Computed values

According to r2SCAN with semicore states, an O atom (bonded to 3 Ga at 1.86 to 1.93 Å) in amorphous mixed oxide of indium, gallium and zinc in the atomic proportions 2:3:1 (pristine, quenched model 4) (remark: such values missed their lab check; a learned potential made the glass) has a ¹⁷O quadrupolar coupling constant C_Q of 5.87 MHz.
According to LAK on r2SCAN geometries, an O atom (bonded to 2 Ga and 1 Zn; 3.25 Å from the defect) at interstitial H (charge +1; as a hydroxyl; nearest metals Ga at 2.5 Å, Ga at 2.6 Å, Ga at 2.6 Å, Ga at 2.7 Å and Ga at 3.3 Å) in gallium zinc oxide (amorphous, 5 Ga per 1 Zn) (remark: such values missed their lab check; a learned potential made the glass; includes a lasting rearrangement of the glass) has a ¹⁷O quadrupolar coupling constant C_Q of 5.83 MHz.
At the HSE06 on r2SCAN geometries level, an O atom (bonded to 3 In and 1 Zn; 2.63 Å from the defect) at an O vacancy holding two H (charge +2; as one H on metal and a hydroxyl; the missing O was bonded to 3 In and 1 Zn; nearest metals In at 2.1 Å, In at 2.2 Å, Zn at 2.7 Å, In at 2.7 Å and Zn at 2.9 Å) in amorphous mixed oxide of indium, gallium and zinc in the atomic proportions 3:1:1 (remark: such values missed their lab check; a learned potential made the glass) shows a ¹⁷O quadrupolar coupling constant C_Q of 1.03 MHz.
According to LAK on r2SCAN geometries, an O atom (bonded to 4 In at 2.10 to 2.20 Å) in amorphous In2O3 (pristine, quenched model 6) (remark: such values missed their lab check; a learned potential made the glass) has a ¹⁷O quadrupolar coupling constant C_Q of -1.45 MHz.